Computed values

We ran r²SCAN on F at the Σ3 (111)[1-10] symmetric tilt grain boundary (coherent twin) in fcc Ir (substituting for Ir, 5.21 solute atoms per nm²) and found that its shortest F-Ir distance is 2.50 Å, its Bader charge of the F solute is -0.68 e and its expansion normal to the boundary, relative to the clean one is -0.07 Å.